First-principles data

Crystal	Space group	System	Method	Minimum optical phonon frequency ω_min at the Γ point (imaginary modes negative) [cm^-1]
Zn2MgO3	P3m1, no. 156	biaxial ε∥ = -1%, (0001) plane	rigid-ion Morse (force field)	54.00